DFT results

unsupported 6-cation-layer (001) slab cleaved from ferroelectric o-Hf₀.₅Zr₀.₅O₂ (Pca21), polar axis c, Hf and Zr in alternate planes, 1×2 cell, with 2 × (OH⁻ added on the positive face and H⁺ added on the negative face), doped with 1 Ta for Hf and 1 N for O per 53 Å² cell, dopants in the outermost cation layer at the polarization's positive face
functional: r2SCAN+rVV10
remark: not checked against measurements; includes a lasting rearrangement of the host
shortest distance from Ta to N: 4.61 Å
mean change in the bond vectors far from the dopants: 0.01 Å